Computed values

Si: silicon with 1 C and 2 N added, and 1 Si removed, structure fbf3cd by PBEsol → energy relative to the starting structure -3.79 eV
TiN: the TiN(001) surface with 3 Al added and 1 N removed, structure 64d287 by PBEsol → energy relative to the starting structure 0.40 eV
In2O3: In2O3 with 1 Al, 1 N and 2 H added, and 1 In removed, in charge state −1, structure c79dce by PBEsol → energy relative to the starting structure -4.49 eV
Ge: germanium with 2 N and 1 Si added, in charge state +2, structure a2e41a by PBEsol → energy relative to the starting structure -3.57 eV
SiO2: α-quartz with 3 Ge and 1 O added, and 3 Si removed, in charge state −2, structure b4fe3c by PBEsol → energy relative to the starting structure -0.83 eV
HfO2: the (−111) surface of monoclinic HfO2 with 3 O and 2 H added, structure 83c798 by r2SCAN → energy relative to the starting structure -1.16 eV
SiC: 4H-SiC with 3 C, 1 P and 1 H added, and 1 Si removed, in charge state +1, structure 518ee0 by PBEsol → energy relative to the starting structure 0.33 eV
MoSe2: monolayer MoSe2 with 1 F, 1 Mo and 1 O added, and 1 Se removed, structure b09660 by PBEsol → energy relative to the starting structure 0.68 eV
WSe2: monolayer WSe2 with 2 Nb added, and 1 Se and 2 W removed, structure 4c5a3a by PBEsol → energy relative to the starting structure -3.51 eV
CdTe: CdTe with 1 As and 3 Se added, and 3 Te removed, in charge state +1, structure 1084d6 by PBEsol → energy relative to the starting structure -0.17 eV
Al2O3: α-Al2O3 with 1 Al, 1 F and 2 N added, and 3 O removed, in charge state +2, structure 2e7986 by PBEsol → energy relative to the starting structure -2.52 eV
BN: monolayer hexagonal BN with 2 C and 1 Si added, and 1 B and 1 N removed, structure abffad by PBEsol → energy relative to the starting structure -2.74 eV
Cu: the Cu(111) surface with 2 Cu and 1 Si added, structure 75486d by PBEsol → energy relative to the starting structure -0.25 eV
defect structure 833561 in GaN (Δn_Si = +1, Δn_Ga = −2, q = −2) by PBEsol → energy relative to the starting structure 0.79 eV
Ru: the Ru(0001) surface with 3 N and 3 H added, and 1 Ru removed, structure 96cc04 by PBEsol → energy relative to the starting structure -0.97 eV